Simulation summary

formula  case  method  shortest Ir(adsorbate)–Ir(surface) bond length [Å]  nearest surface Ir distance from adsorbate C [Å]  longest carbon-carbon bond length in the adsorbate [Å]  longest iridium-carbon bond length in the adsorbate [Å]
Ir(cyclo[C(CHCH3)CHCHCHCH])(chd) adsorbed on Ir(211)  chd: 1,3-cyclohexadiene  rev-vdW-DF2  2.69  2.14  1.54  2.18